Calculations on the band of the symmetric C-H stretch of CH3 bonded to N (5 modes per cell) at the reacting site after the step La-O-H* + Hf(NMe2)4 → La-O-Hf(NMe2)3* + HNMe2 (earlier: LaCp3 binds at O-H and loses Cp as CpH, then H2O replaces the grafted group's Cp with OH, releasing CpH (twice)) on (101)-oriented alpha-cristobalite SiO2 with 4.9 Q3 Si-OH surface sites per nm² (1.6 nm² surface cell) with r2SCAN+rVV10 (remark: other bonds also changed, which the equation doesn't show; the product may have lower forms) yield a mean length of the stretching bonds of 1.102 Å and a Cartesian force constant between the bond's two atoms (along the bond) of 27.2 eV/Å².
With rev-vdW-DF2, we obtain for the band of the free N-H stretch of hydrogen-bonded NH2 bonded to Si (the lower in wavenumber of 2 such; one mode per cell) at the reacting site after the step N-HfCl(NH2)2* + NH3 → N-Hf(NH2)3* + HCl (earlier: HfCl4 binds at N-H and loses Cl as HCl, then NH3 replaces the grafted group's Cl with NH2, releasing HCl (twice)) on β-Si3N4(0001) with NH2 and NH coverages of 6.0 and 6.0 nm⁻² (1.5 nm² surface cell) (remark: the product may have lower forms) a mean length of the stretching bonds of 1.024 Å.
Calculations on the band of the Si-H stretch of SiH2 bonded to C and Ge (2 modes per cell) at the reacting site after the step SiH3CH3(g) → SiH2CH3* + H* (at two bonded surface atoms (bare Ge and bare Ge)) on H/Si(110) (H-capped everywhere but the reacting site) (1.3 nm² surface cell) with DFT-PBEsol (remark: the product may have lower forms) yield a mean length of the stretching bonds of 1.501 Å.
With DFT-PBEsol, we obtain for the band of the O-H stretch of OH bonded to Al (one mode per cell) at the reacting site before the step O-H* + SiMe3(NMe2) → O-SiMe3* + HNMe2 on hydroxylated (1-102) surface of α-Al2O3 at OH coverages of 4.1 nm⁻² (terminal) and 4.1 nm⁻² (bridging) (1.2 nm² surface cell) a mean length of the stretching bonds of 0.968 Å.